one-shot HSE06 on r²SCAN+rVV10 orbitals and geometries gives a substrate-free (0001) slab of 4 cation planes cut from hexagonal La₂O₃ (space group P-3m1) (indexed with a = 3.9 Å, b = 3.9 Å, c = 6.1 Å, (2×2) slab, each surface with 5 adsorbed HF per 53 Å²) (remark: not checked against measurements; the film left that phase as it relaxed, and what it became depends on the search; the phase may yet survive in DFT; sensitive to the arrangement of H; the k-mesh can miss a band edge) a mean ionization potential (IP) of the top and bottom surfaces of 6.36 eV, an electron affinity χ (two-surface average) of 0.67 eV and a calculated band gap (counting any surface states) of 5.7 eV.